First-principles data

Ba-Pt-Au-Bi compound BaPtAuBi$_2$, (100)-cut slab, about 10 Å thick (on the ordered crystal's own axes), with P for the outermost Bi by r2SCAN meta-GGA => calculated bandgap 0.00 eV
orthorhombic Ga$_2$BN$_2$P in Imm2 by HSE06 hybrid DFT => calculated bandgap 2.12 eV
CaPdAuGa2 in P4/nmm by MS0 => calculated bandgap 0.00 eV
La2PtSi2 in C2/m by HSE03 => calculated bandgap 0.00 eV